Simulation summary

Task: estimate the r2SCAN+rVV10 result for Pb5Ta2O8I4 (space group P1).
Answer: calculated min. direct gap 2.21 eV

Q: What does r2SCAN give for tetragonal Ni2Zr2Li (space group P4/mbm)?
A: The ΔHf is -0.25 eV atom⁻¹.

Task: estimate the r2SCAN+U+rVV10 result for MnCl2 (space group Pnma).
Answer: density 3.08 g/cc and ΔE vs. competing phases -520 meV per atom
Experiment gives MnCl2 (C19, R-3m) a density of 2.977 g/cm³.

Q: What does r2SCAN+rVV10 give for monoclinic OsCsTeO6 (space group P2/c)?
A: The mean atomic volume is 14.6 A^3/atom.

Q: What does r2SCAN+rVV10 give for tetragonal GaAuO2 (space group I41/a)?
A: The magnetic moment is 0.00 μ_B/atom.

Q: What does r2SCAN give for ZrH3 (space group P63/mmc)?
A: The magnetic moment is 0.00 μ_B/atom.

Task: estimate the r2SCAN+rVV10 result for monoclinic Ni2LaSbO6 (space group C2/m).
Answer: ΔHf -2.00 eV atom⁻¹

Q: What does r2SCAN+rVV10 give for orthorhombic HgO?
A: The magnetic moment is 0.00 μ_B/atom.

Task: estimate the PBE result for scheelite-type TcNaO4.
Answer: ΔHf -1.68 eV atom⁻¹

Q: What does r2SCAN give for orthorhombic Fe2LuCP (space group Cmcm)?
A: The calculated bandgap energy is 0.00 eV.

Q: What does r2SCAN+U give for SrLa3ZnNiO8 (space group P4mm) (remark: the magnetic order is undecided)?
A: The magnetic moment is 0.10 μ_B/atom.

Q: What does HSE06 give for tetragonal SrAg2SiS4 (space group I-42m)?
A: The calculated min. direct gap is 2.44 eV, the density is 4.30 g/cc and the ΔE vs. competing phases is -25 meV per atom.
As measured, it has a density of 4.379 g/cm³ (tetragonal, X-ray density).

Task: estimate the r2SCAN+rVV10 result for CuNbI6 (space group P2/m).
Answer: calculated bandgap energy 0.12 eV

Task: estimate the PBEsol result for monoclinic Be2NaRbF6 (space group C2/c).
Answer: mean atomic volume 13.1 A^3/atom

Q: What does r2SCAN+D4 give for (C4N2Cl4)(Cl2) (space group C2/m)?
A: The magnetic moment is 0.00 μ_B/atom.

Q: What does r2SCAN+U give for CuCr2O7 (space group P21)?
A: The magnetic moment is 0.10 μ_B/atom.